First-principles data

[transition-state theory on HSE06-D3(BJ)//r2SCAN+rVV10] hydroxylated α-quartz SiO2(10-10) with 7.6 vicinal silanols nm⁻², etch step (*O)3SiF + HF(g) → (*O)2SiF2 + *OH (HF breaking the Si-O back bond, with a neighbouring group of the surface as the proton's relay), A_cell = 1.31 nm² (remark: r2SCAN+rVV10 missed its lab check on barriers): log₁₀ of the barrier-crossing rate (s⁻¹ per free site) from the gas phase at 250 °C and 1 Torr = -10.6, log₁₀ of the barrier-crossing rate (s⁻¹ per free site) from the gas phase at 600 °C and 1 Torr = -5.6, log10(k/s⁻¹) for barrier crossing from the adsorbed state at 25 °C = -19.9, log10(k/s⁻¹) for barrier crossing from the adsorbed state at 250 °C = -6.2, log10(k/s⁻¹) for barrier crossing from the adsorbed state at 600 °C = 1.0
[transition-state theory on HSE06-D3(BJ)//r2SCAN+rVV10] F/Si(100)-(2×1) with F-Si-Si-F dimers, etch step (*Si)2(*SiF)SiF + CF3(g) → (*Si)(*SiF)SiF(CF3) + *Si• (CF3• breaking the Si-Si back bond), A_cell = 1.18 nm² (remark: this method missed its lab check on barriers; a lower path may exist; for an etchant aimed at that atom, though a free one may go elsewhere; semilocal DFT tends to lower or remove radicals' barriers): log₁₀ of the barrier-crossing rate (s⁻¹ per free site) from the gas phase at 25 °C and 1 Torr = -6.9, log₁₀ of the barrier-crossing rate (s⁻¹ per free site) from the gas phase at 250 °C and 1 Torr = -3.3, log₁₀ of the barrier-crossing rate (s⁻¹ per free site) from the gas phase at 600 °C and 1 Torr = -1.2, log10(k/s⁻¹) for barrier crossing from the adsorbed state at 25 °C = 1.7, log10(k/s⁻¹) for barrier crossing from the adsorbed state at 250 °C = 6.0
[transition-state theory on HSE06-D3(BJ)//r2SCAN+rVV10 with a ωB97M-V cluster correction] H/Ge(100)-(2×1) with H-Ge-Ge-H dimers, etch step (*Ge)2(*GeH)Ge(OCH3) + HF(g) → (*Ge)2GeF(OCH3) + *GeH2 (HF breaking the Ge-Ge dimer bond), A_cell = 1.28 nm² (remark: r2SCAN+rVV10 missed its lab check on barriers): log₁₀ of the barrier-crossing rate (s⁻¹ per free site) from the gas phase at 25 °C and 1 Torr = -15.3, log₁₀ of the barrier-crossing rate (s⁻¹ per free site) from the gas phase at 250 °C and 1 Torr = -7.3, log₁₀ of the barrier-crossing rate (s⁻¹ per free site) from the gas phase at 600 °C and 1 Torr = -2.9, log10(k/s⁻¹) for barrier crossing from the adsorbed state at 25 °C = -13.9, log10(k/s⁻¹) for barrier crossing from the adsorbed state at 250 °C = -2.3, log10(k/s⁻¹) for barrier crossing from the adsorbed state at 600 °C = 3.9
[transition-state theory on HSE06-D3(BJ)//r2SCAN+rVV10] OH-covered a-HfO2 with 6.7 OH sites per nm², reaction O-Zr(C5H5)(NMe2)2* + H2O → O-Zr(C5H5)(NMe2)(OH)* + HNMe2 (co-reactant's ligand exchange; following O-H* + ZrCp(NMe2)3 → O-Zr(C5H5)(NMe2)2* + HNMe2; the grafted Zr is bonded to one O and one OH of the surface), A_cell = 1.19 nm² (remark: r2SCAN+rVV10 missed its lab check on barriers; one patch of a glass that a learned potential made): log10 of the barrier-crossing rate in s⁻¹ per vacant site from the gas phase at 100 °C and 1 Torr = 4.1, log10 of the barrier-crossing rate in s⁻¹ per vacant site from the gas phase at 200 °C and 1 Torr = 3.5, log10 of the barrier-crossing rate in s⁻¹ per vacant site from the gas phase at 300 °C and 1 Torr = 3.2, log10 of the barrier-crossing rate in s⁻¹ per vacant site from the gas phase at 400 °C and 1 Torr = 2.9, log10(k/s⁻¹) from the adsorbed state at 100 °C = 4.6, log10(k/s⁻¹) from the adsorbed state at 200 °C = 6.1
[transition-state theory on HSE06-D3(BJ)//r2SCAN+rVV10] hydroxylated anatase TiO2(001) surface with a terminal OH density of 4.7 nm⁻², reaction OH* + NH3 → NH2* + H2O (surface group's replacement), in-plane supercell area 1.28 nm² (remark: not checked against measurements; a barrierless path may exist; the barrier may be largely the molecule's release from another site; the products lie above the transition state): log10 r (r in s⁻¹ per free site), from the gas phase at 1 Torr and 100 °C = -4.6, log10 r (r in s⁻¹ per free site), from the gas phase at 1 Torr and 200 °C = -3.1, log10 r (r in s⁻¹ per free site), from the gas phase at 1 Torr and 300 °C = -2.2, log10 r (r in s⁻¹ per free site), from the gas phase at 1 Torr and 400 °C = -1.5, log10(k/s⁻¹) from the adsorbed state at 100 °C = -3.6, log10(k/s⁻¹) from the adsorbed state at 200 °C = -0.1